Simulation summary

r²SCAN run on MgScGa (Pnma), (001) face, 12.5 Å film finished: vacuum work function = 3.98 eV
DFT-LDA run on Ca2YAu3 (Cmmm), (010) surface, 15.2 Å film finished: vacuum work function = 2.33 eV
r²SCAN run on YCu4Zn2 (I4/mmm), (100) face, 9.5 Å film finished: vacuum work function = 4.18 eV
GGA-PBEsol run on PuRu (Pm-3m), (110) surface, 14.1 Å film (remark: doubtful) finished: vacuum work function = 3.15 eV
HSE03 run on Cr2C (R-3m), (11-20) face, 5.5 Å film finished: vacuum work function = 4.12 eV
SCAN+rVV10 run on InAu3Sn3 (R-3), (0001) surface, 11.9 Å film finished: vacuum work function = 4.47 eV
rMS-RPBEl run on ZrTaSn2Se8 (P2/m), 2D slab, 1 layer (remark: doubtful) finished: vacuum work function = 5.31 eV
GGA-PBEsol run on MgAuZn2 (I-4m2), (100) face, 8.1 Å film finished: vacuum work function = 4.12 eV
HISS run on MgGa2 (P63/mmc), (0001) face, 13.6 Å film finished: vacuum work function = 4.71 eV
r²SCAN run on NbRhCuIn (F-43m), (110) face, 11.1 Å film finished: vacuum work function = 4.43 eV
BEEF-vdW run on Mg4Pt2PdAu (R-3m), (10-10) face, 5.2 Å film finished: vacuum work function = 4.19 eV
GGA-PBEsol run on ScNiCu (Cmcm), (100) face, 3.9 Å film finished: vacuum work function = 4.04 eV